According to r2SCAN, 1L PbSnSSe (SnS-type, top Sn/S, bottom Pb/Se) (undisplaced configuration, lattice relaxed independently) (remark: not checked against measurements) has an energy measured from that of the polar phase of 87.49 meV per 4-atom cell.
At the LDA level, the SnS-type SnTe monolayer (at +2% strain along the zigzag axis with the other axis held, in a form with no polar shift, on the polar form's lattice) (remark: not checked against measurements; the gap closes, so it's sensitive to the k-mesh; it has no polar well) shows an energy measured from that of the polar phase of 0.00 meV per 4-atom cell.
At the LDA level, the SnS-type SiTe monolayer (in a form that is relaxed from a start with the two planes slid opposite ways, and the metals close together between the chalcogens, on the polar form's lattice) (remark: not checked against measurements; the gap closes away from the polar form, so it's sensitive to the k-mesh; the gap closes, so it's sensitive to the k-mesh) shows an energy measured from that of the polar phase of -443.37 meV per 4-atom cell.
At the r2SCAN+rVV10 level, 2D SiGeS2 (SnS prototype), top Si+S, bottom Ge+S (in a form with the cell's two metals shifted opposite ways, on the polar form's lattice) (remark: not checked against measurements; the gap closes away from the polar form, so it's sensitive to the k-mesh) shows an energy measured from that of the polar phase of 321.44 meV per 4-atom cell.
According to LDA, an SnS-type monolayer of SnSiSSe (Si and S above, Sn and Se below) (in a form with the polar displacement turned along the zigzag axis, on the polar form's lattice) (remark: not checked against measurements; the gap closes away from the polar form, so it's sensitive to the k-mesh) has an energy measured from that of the polar phase of 459.54 meV per 4-atom cell.
According to r2SCAN+rVV10, 1L SiGeSeTe (SnS-type, top Si/Se, bottom Ge/Te) (polar distortion along the in-plane diagonal, lattice fully optimized) (remark: not checked against measurements; the gap closes away from the polar form, so it's sensitive to the k-mesh) has an energy measured from that of the polar phase of 74.93 meV per 4-atom cell.
According to r2SCAN+rVV10, 2D PbGeSe2 (SnS prototype), top Ge+Se, bottom Pb+Se (lowest form kept from a search in a 2×2 cell, on the polar form's lattice, space group P1) (remark: not checked against measurements; only roughly relaxed, and may have returned to the polar or another known form) has an energy measured from that of the polar phase of -12.00 meV per 4-atom cell, a size of the electrostatic potential jump across it of 1.12 V and a thickness between the outermost atomic planes of 2.80 angstrom.
According to LDA, the SnS-type GeTe monolayer (displacement switched to the zigzag direction, polar lattice kept) (remark: not checked against measurements; the gap closes, so it's sensitive to the k-mesh) has an energy measured from that of the polar phase of 5.89 meV per 4-atom cell.
According to r2SCAN+rVV10, 1L PbSnSeTe (SnS-type, top Sn/Se, bottom Pb/Te) (in a form that is relaxed from a start with the two planes slid opposite ways, and the metals close together between the chalcogens, on the polar form's lattice) (remark: not checked against measurements) has an energy measured from that of the polar phase of 256.89 meV per 4-atom cell.
According to LDA, the SnS-type SnSe monolayer (at +2% strain along the zigzag axis with the other axis held, in a form that is relaxed from a start with the two planes slid opposite ways, and the metals close together between the chalcogens, on the polar form's lattice) (remark: not checked against measurements; the polar form is unstable) has an energy measured from that of the polar phase of 372.78 meV per 4-atom cell.
According to r2SCAN+rVV10, 2D SnGeS2 (SnS prototype), top Ge+S, bottom Sn+S (undisplaced configuration, lattice relaxed independently) (remark: not checked against measurements) has an energy measured from that of the polar phase of 175.46 meV per 4-atom cell.
According to PBEsol, the SnS-type GeSe monolayer (at -2% strain along the armchair axis with the other axis held, in a form that is relaxed from a start with the two planes slid opposite ways, and the metals close together between the chalcogens, on the polar form's lattice) (remark: not checked against measurements; the gap closes, so it's sensitive to the k-mesh) has an energy measured from that of the polar phase of 153.32 meV per 4-atom cell.
According to HSE06 on r2SCAN+rVV10 geometries, 2D SnGeTe2 (SnS prototype), top Ge+Te, bottom Sn+Te (nonpolar reference, at the polar phase's lattice) (remark: not checked against measurements) has an energy measured from that of the polar phase of 130.16 meV per 4-atom cell.
According to PBEsol, the SnS-type monolayer Ge2SSe with Ge and S in the upper half and Ge and Se in the lower half (displacement switched to the zigzag direction, polar lattice kept) (remark: not checked against measurements) has an energy measured from that of the polar phase of 60.71 meV per 4-atom cell.